Simulation summary

Calculations on yttrium on the carbon site (Y<sub>C</sub>) in 4H-SiC (off-center Y_C at the k site of the 4H polytype, q = +2, 1 unpaired electron, 1×10²⁰ defects cm⁻³, without phonon-carrier scattering, isotropic average) with r²SCAN + T-matrix and Boltzmann transport (remark: this method missed its lab check on dopants that give free carriers; the defect's scattering is probably a little low; leaves out scattering by the defect's spin or reorientation) yield a phonon thermal conductivity k<sub>ph</sub> at room temperature for a Casimir length of 20 nm of 19.8 W/mK, a phonon thermal conductivity k<sub>ph</sub> at room temperature for a Casimir length of 100 nm of 34.7 W/mK and a phonon thermal conductivity k<sub>ph</sub> at room temperature for a Casimir length of 1000 nm of 50.8 W/mK.